Within rev-vdW-DF2//r2SCAN+rVV10, the reaction HfCl4 → HfCl3* + Cl* at a full inhibitor layer of aniline (bound by aniline + OH* → C6H6N* + H2O; 4.3 per nm²) on amorphous InGaZnO4 with 6.9 OH/nm² (slab cell with a surface area of 1.16 nm²) (remark: not checked against measurements; an unconfirmed saddle; one patch of a glass that a learned potential made; the slab has a lower form) is found to have a transition-state energy (relative to the separated reactants) of 1.22 eV, an activation barrier (from the adsorbed state) of 1.66 eV and a shift of the transition-state energy by the inhibitor (inhibited less uninhibited surface, each at its best site) of 2.73 eV.

Within PBE0-D3(BJ)//ωB97X-D3(BJ), electron-impact ion-pair formation from gas-phase SiF3(OH) yielding SiF3⁺ and OH⁻ (remark: not checked against measurements) is found to have a thermochemical threshold energy at 0 K of 13.36 eV.

Within LDA on rescaled PBEsol geometries, Cu(701) surface (space group Fm-3m, #225) (miscut from (100), without reconstruction) (remark: not checked against measurements) is found to have a work function of 4.8 eV. Measurements on Cu (Fm-3m) find a work function of 4.6 eV (typical value).

Within r²SCAN, a freestanding 1.21 nm thick membrane with (100) surface orientation, made of NbAs (space group I4_1md, #109) (number of atomic layers N = 7) (remark: magnetic here, unlike the bulk, perhaps spuriously) is found to have a relaxed interlayer spacing (layers 1 and 2 from the top) of 1.673 Å, a relaxed interlayer spacing (layers 2 and 3 from the top) of 1.766 Å and a relaxed interlayer spacing (layers 3 and 4 from the top) of 1.735 Å.

the gas-phase formation of GaClF2 and HF from GaF3 and HCl by protonolysis was studied in ωB97M-V//ωB97X-D3(BJ), where its reaction enthalpy at 298 K equals -33.1 kJ/mol, its Gibbs energy of reaction at 100 °C and 1 bar equals -35.6 kJ/mol, its Gibbs energy of reaction at 200 °C and 1 bar equals -36.3 kJ/mol, its Gibbs energy of reaction at 300 °C and 1 bar equals -37.1 kJ/mol and its Gibbs energy of reaction at 400 °C and 1 bar equals -37.8 kJ/mol.

Within HSE06-D3(BJ)//r2SCAN+rVV10, the reaction Sc(NMe2)* + F* + Ga(NMe2)3(g) → Sc(NMe2)2* + GaF(NMe2)2(g) at a top Sc atom (originally bonded to 5 F) on 5-fold site on the ScF3(100) surface (A = 1.62 nm² per surface cell) (remark: not checked against measurements; a state may be metastable) is found to have a reaction energy of the ligand's uptake of 0.87 eV.

Within r2SCAN+rVV10, the etch step (*O)2SiF(OH) + HCl(g) → (*O)SiClF(OH) + *OH (HCl breaking the Si-O back bond) on hydroxylated (0001) surface of α-quartz SiO2 with 9.7 geminal silanol groups nm⁻² (A = 1.44 nm² per surface cell) (remark: the saddle covers only part of the step) is found to have a zero-point correction to the activation barrier (from the adsorbed state) of 0.07 eV and a zero-point correction to the transition-state energy (relative to the separated reactants) of 0.13 eV.

An O atom (neighbours Ga at 1.85 Å (which has 4 O), Ga at 1.85 Å (4 O), Zn at 1.89 Å (3 O); 2.84 Å from the defect) at an O vacancy (charge 0; the missing O was bonded to 2 Ga and 1 Zn; nearest metals Ga at 1.5 Å, Ga at 1.8 Å, Zn at 2.7 Å, Ga at 3.4 Å and Zn at 3.5 Å) in a-InGaZnO (In:Ga:Zn = 1:3:2) was studied in HSE06 on r2SCAN geometries (remark: such values missed their lab check; a learned potential made the glass), where its quadrupole coupling C_Q of ¹⁷O equals 5.75 MHz and its field-gradient asymmetry η equals 0.23.